Calculated properties

With HSE06 hybrid DFT, we obtain for Ti4Pt4GeSi3 (R3m) a calculated widest gap in the density of states around EF of 1.650 eV and a calculated E_LUMO − E_HOMO of 1.650 eV. With HISS, we obtain for the (010) surface plane of NaSnF₂Cl (P2₁/m) (t_film = 9.9 Å) a calculated smallest valence-to-conduction band gap at the same k-point of 5.234 eV. Calculations on the (110) surface of ScZrN2 (P4/mmm) (9.0 Å film) with DFT-LDA yield a DOS near EF (about ±0.2 eV) of 0.193 states/eV per atom. With mBEEF, we obtain for the (100) surface plane of CsSbF₄ (C2) (t_film = 15.1 Å) (remark: doubtful: it includes the strain energy of another functional's geometry) a surface energy of 0.13 J m⁻². With r2SCAN meta-GGA, we obtain for the (001) surface plane of Ti₄VN₄ (titanium vanadium nitride) (I4/m) (t_film = 8.4 Å) a DOS near EF (about ±0.2 eV) of 0.470 states/eV per atom. Calculations on a mercury-on-zinc substitution (Hg_Zn) (site 4 of 4) in Cd₂Zn₄SSe₅ (Cm) (1 in every 12 substituted) with WC (remark: doubtful: it includes the strain energy of another functional's geometry) yield a substitutional energy of 1.04 eV. With PBEsol+DMFT, we obtain for ScHfRuCo (P4mm) a largest lasting magnetic moment of any d shell in the paramagnetic regime of 0.237 Bohr magnetons and a maximum equal-time d-shell moment of 1.452 Bohr magnetons. Calculations on the (001) surface plane of intermetallic TiIrZn₂ (P2₁/m) (t_film = 10.0 Å) with DFT-LDA yield a DOS near EF (about ±0.2 eV) of 0.500 states/eV per atom. Calculations on intermetallic MgPtPdAl (F4̄3m) with MACE-MPA-0 (machine-learned potential) yield an atomic volume of 15.1 A^3/atom. Calculations on a boron-on-carbon substitution (B_C) in a sheet of Sc₄C₂F₃ (1 in every 8 substituted) with DFT (PBEsol) yield an E_vac − EF of 3.87 eV. Calculations on a boron-on-carbon substitution (B_C) in Fe₃C (iron carbide) (R3̄c) (1 in every 8 substituted) with HSE06 hybrid DFT yield a net magnetic moment of the simulation cell (spin only) of 58.42 Bohr magnetons and a highest spin magnetic moment among all atomic sites of 2.555 Bohr magnetons. Calculations on intermetallic Hf₂MnFe₃ (R3̄m) with HISS yield a calculated E_gap of 0.00 eV.